First-principles data

Sr2LiO6I [R-3] was studied in PBEsol+D3(BJ) (remark: doubtful), where its reciprocal of the direction-averaged inverse hole effective mass equals 1.817 m_0.
Within r²SCAN, ordered Ga0.5Al0.5Sb [Pmm2] is found to have a reciprocal of the direction-averaged inverse hole effective mass of 0.133 m_0.
Within r²SCAN, ordered Cd0.4Zn0.6S0.6Se0.4 [R3m] is found to have a reciprocal of the direction-averaged inverse hole effective mass of 0.436 m_0.
ordered CdBe2S1.5Se1.5 [P3m1] was studied in vdW-DF3-opt2, where its reciprocal of the direction-averaged inverse hole effective mass equals 0.637 m_0.
Within rev-vdW-DF2, ZnMgBaSe3 [Cmcm] is found to have a reciprocal of the direction-averaged inverse hole effective mass of 0.447 m_0.
RbTl2NbSe4 [I-42m] was studied in DFT-LDA, where its reciprocal of the direction-averaged inverse hole effective mass equals 0.552 m_0.
Within LMBJ, Lu2S2Te [Immm] (remark: doubtful) is found to have a reciprocal of the direction-averaged inverse hole effective mass of 1.749 m_0.
Within SCAN+rVV10, In2S2Te [Cc] is found to have a reciprocal of the direction-averaged inverse hole effective mass of 0.543 m_0.